Simulation summary

rev-vdW-DF2 run on H elimination from adsorbed Rh(hfac)(CO)2, Rh(hfac)(CO)2* → Rh(CF3C(O)CC(CF3)O)(CO)2* + H*, on Rh(211) at a NH precoverage of 5.6 nm⁻², 1.78 nm² cell, hfac: hexafluoroacetylacetonate (remark: this method missed its lab check on clean surfaces' barriers; it binds differently on the clean surface) finished: ΔE_a,app (covered − clean), with gas-phase reference states = 1.22 eV
RPBE//rev-vdW-DF2 run on reaction Ir(cod)(Cp)* → Ir(cyclo[CCHCHCHCH])(cod)* + H* on Ir(211) precovered with 7.7 CO per nm², 1.82 nm² cell, cod: 1,5-cyclooctadiene (remark: the saddle has no imaginary mode on a rigid slab; the barrier may be too low, as DFT didn't follow the whole path; the clean surface was searched harder than the layer; it binds differently on the clean surface; the clean surface's value is doubtful) finished: ΔE_a,app (covered − clean), with gas-phase reference states = 1.81 eV
r2SCAN+rVV10//rev-vdW-DF2 run on step H2O* → OH* + H* on TMM-precovered Ru(0001) (2.9 TMM/nm²), 1.02 nm² cell, tmm: trimethylenemethane (remark: the same calculation in rev-vdW-DF2 missed its lab check on clean surfaces' barriers; it binds differently on the clean surface) finished: ΔE_a,app (covered − clean), with gas-phase reference states = 0.14 eV
optB88-vdW//rev-vdW-DF2 run on dissociation of adsorbed CH3OH into adsorbed CH3O and H on Mo(321) with 1.2 preadsorbed ethylbenzene molecules per nm², 1.67 nm² cell, PhEt: ethylbenzene (remark: the same calculation in rev-vdW-DF2 missed its lab check on clean surfaces' barriers; the clean surface's cell may differ in width) finished: ΔE_a,app (covered − clean), with gas-phase reference states = 0.04 eV